rhombohedral Li₄CaSb₂ (R3̄m) / TASK / orientationally averaged effective hole mass (harmonic average) 0.342 m_e
Pb5STe4 (Immm) / PBEsol / orientationally averaged effective hole mass (harmonic average) 0.141 m_e
Mg2Hg2TeSe3 (Pm) / WC (remark: doubtful) / orientationally averaged effective hole mass (harmonic average) 0.345 m_e
monoclinic SrBiBS₄ (C2/m) / r²SCAN+D3(BJ)-ATM+SOC / orientationally averaged effective hole mass (harmonic average) 0.646 m_e
InGa4BP6 (Cm) / PBEsol / orientationally averaged effective hole mass (harmonic average) 0.217 m_e
tetragonal Mg₂AuGaSe₄ (I4̄2m) / PBEsol / orientationally averaged effective hole mass (harmonic average) 0.370 m_e / isotropic shear modulus μ (Hill approximation) 15.87 GPa / polycrystalline Young's modulus (Hill) 43.53 GPa / elastic tensor component C11 70.61 GPa / elastic tensor component C12 53.61 GPa
orthorhombic ScInS₃ (Cmc2₁), two-dimensional crystal, 2 monolayers / rVV10 / orientationally averaged effective hole mass (harmonic average) 1.249 m_e
triclinic SiCO₄ (P1) / mTASK (remark: doubtful) / orientationally averaged effective hole mass (harmonic average) 4.095 m_e
monoclinic ordered In₀.₂₅Ga₀.₇₅Se (P2/m) / r²SCAN+D3(BJ) / orientationally averaged effective hole mass (harmonic average) 0.294 m_e
monoclinic GaTe (C2/m), two-dimensional crystal, 1 monolayer / rev-vdW-DF2 / orientationally averaged effective hole mass (harmonic average) 0.329 m_e
trigonal Ba₂CdZnO₂S₂ (P3m1) / r²SCAN+rVV10 (remark: doubtful) / orientationally averaged effective hole mass (harmonic average) 0.729 m_e
monoclinic YScTa₂Ir₄P₄ (Pm) / PBEsol (remark: doubtful) / orientationally averaged effective hole mass (harmonic average) 0.702 m_e